hydroxylated monoclinic ZrO2(-111), with 4.5 bridging OH per nm², F atom (bonded to W, and to Zr of the surface; one of 3 alike) of intact adsorbed WF6, coverage 0.75 per nm² / PBEsol ΔSCF on r2SCAN+rVV10 geometries (remark: its lab check passed, but had no case like this; a bond of the surface opens) / F 1s core ionization energy (relative to the vacuum level of the surface with no adsorbate, calibrated using one experimental peak) 689.76 eV